Calculated properties

At the r2SCAN meta-GGA level, Chevrel-phase YMo₆S₈ (R3̄) shows a density of 5.60 g/cm³, an energy above competing phases of -29 meV/atom, a cohesive energy of 5.17 eV/atom and a states at Fermi level of 0.37 per eV per atom. At the r2SCAN meta-GGA level, intermetallic TiBe₃ (R3̄m) shows a shear modulus of 119 GPa and a Young's modulus of 274 GPa. According to r2SCAN+rVV10, PoI₂ (C2/m) has an energy of formation of -0.13 eV per atom. At the optB86b-vdW level, the potassium silver sulfide KAgS (P6₃/mmc) shows a theoretical least direct gap of 0.38 eV. According to r2SCAN meta-GGA, Ti2Ru4SiB (P4/mmm) has a bulk modulus of 266 GPa. At the HSE06 hybrid DFT level, Zn₂NBr (Ima2) shows a net moment of 0.00 μB per atom. According to DFT (PBE), the lutetium iridium boride LuIr₃B₂ (P6/mmm) has a volume of 13.4 Å³ per atom. According to r2SCAN+rVV10 with independent particles and HSE06's gap, at 589 nm, As₂O₃ (Fdd2) (gap: HSE06, wavelength: 589, thickness: 500) has a refractive index at 589 nm, if that lies below the direct gap of 1.99 and a birefringence at 589 nm, if that lies below the direct gap of 0.096. At the DFT (PBE) level, intermetallic LuCo₂ (I4₁/amd) shows a self-consistent anisotropy field in PBE of 3.4 T, a self-consistent magnetic hardness κ in PBE of 1.80, a self-consistent bound on the energy product in PBE of 53 kJ/m³ and a magnetisation μ0M in PBE of 0.52 T. According to PBEsol+DMFT at 600 K, LaCrTeO6 (P-31c) has a magnetic ions' share of the states at the poorer edge of that gap of 61 %. According to HSE06 hybrid DFT, the magnesium hafnium oxide MgHf₂O₅ (C2/m) has a net moment of 0.00 μB per atom. At the DFT (PBE) level, TlBF₄ (F4̄3m) shows a net moment of 0.00 μB per atom. At the r2SCAN meta-GGA level, NiP₃O₉ (P1) shows a net moment of 0.08 μB per atom. At the r2SCAN meta-GGA level, cubic fluoroperovskite NaBeF₃ shows a volume of 8.7 Å³ per atom. According to r2SCAN+U+rVV10, Mn₂O(SeO₃)₂ (Cm) has an energy of formation of -1.26 eV per atom. At the r2SCAN meta-GGA level, intermetallic PdAlSn (F4̄3m) shows a density of 7.16 g/cm³, an energy above competing phases of 128 meV/atom, a cohesive energy of 4.14 eV/atom and a states at Fermi level of 0.31 per eV per atom.